Computed values

Within optPBE-vdW, the (11-20) surface of Ca4In3 in R-3 (14.5 Å film) is found to have an electron work function of 3.1 eV.
Within PBEsol, the (100) surface plane of KNaSmTaO5 in #129 (slab thickness = 11.3 Å) (remark: doubtful: the cells may differ in a second way, such as a distortion that only some of them made, so their differences needn't come from the stated change) is found to have an electron work function of 2.8 eV.
Within HSE06, the (111) surface of Ca2Rh in Fm-3m (15.7 Å film) is found to have an electron work function of 2.6 eV.
The (100) surface plane of SrSiAs2O8 in #12 (slab thickness = 7.9 Å) was studied in r2SCAN+D4, where its electron work function equals 7.5 eV.
The (110) surface plane of SrLaAu3 in #63 (slab thickness = 7.9 Å) was studied in r2SCAN, where its electron work function equals 2.8 eV.
Within HSE06, the (001) surface plane of Y2Pt6Al in #12 (slab thickness = 6.0 Å) is found to have an electron work function of 4.5 eV.
The (010) surface plane of Sb4Se3Te3 in #71 (slab thickness = 12.1 Å) was studied in PBEsol, where its electron work function equals 4.3 eV.
The (100) surface of Ni5Ga2Sb in I4/mmm (9.3 Å film) was studied in r2SCAN+rVV10, where its electron work function equals 4.8 eV.
The (010) surface plane of Co2Ge3 in #15 (slab thickness = 4.9 Å) was studied in HSE06, where its electron work function equals 4.8 eV.
The (110) surface plane of Ti2VSn in #123 (slab thickness = 11.7 Å) was studied in HSE06, where its electron work function equals 4.6 eV.
Within r2SCAN, the (100) surface of Hf4CN in I41md (7.5 Å film) is found to have an electron work function of 3.6 eV.
The (101) surface plane of Ta2Ge in #140 (slab thickness = 4.0 Å) was studied in PBEsol, where its electron work function equals 4.3 eV.
Within rVV10, a nanosheet of TiMnS4 in #10 (N = 2 layers) is found to have an electron work function of 5.9 eV.
Within vdW-DF-cx, the (10-10) surface plane of Zr3RuZn2 in #164 (slab thickness = 15.9 Å) is found to have an electron work function of 3.0 eV.
Within HSE06, the (100) surface plane of Hf3In4 in #127 (slab thickness = 15.2 Å) is found to have an electron work function of 3.8 eV.
The (010) surface plane of In5P2Sb3 in #71 (slab thickness = 5.8 Å) was studied in r2SCAN, where its electron work function equals 4.8 eV.
Within PBEsol, a film, in (100) orientation, of Ni2InSn2 (approximately 9 Å in thickness, {100}-oriented in the parent tetragonal frame, silicon in place of the outermost tin) is found to have an electron work function of 4.7 eV.
The (010) surface plane of SrAu2Sn2 in #11 (slab thickness = 9.2 Å) was studied in HSE06, where its electron work function equals 3.9 eV.
The (110) surface plane of Hf2TaAu in #123 (slab thickness = 11.8 Å) was studied in SG4, where its electron work function equals 4.1 eV.
A film, in (001) orientation, of MoCo2 (~8 Å thick ({0001} of the parent hexagonal lattice), outermost Co replaced by Al) was studied in HSE06 (remark: doubtful), where its electron work function equals 4.5 eV.
Within PBEsol, the (100) surface plane of MgLaPt in #129 (slab thickness = 10.5 Å) is found to have an electron work function of 3.3 eV.
Within rev-vdW-DF2, the (110) surface plane of HfZrAg in #107 (slab thickness = 6.8 Å) is found to have an electron work function of 4.0 eV.
Within r2SCAN, the (11-20) surface of ScZr2Rh4Zn in R-3m (4.5 Å film) is found to have an electron work function of 4.0 eV.
Within r2SCAN+SOC, the (100) surface of Hf2WSi2 in P4/mbm (6.6 Å film) is found to have an electron work function of 4.1 eV.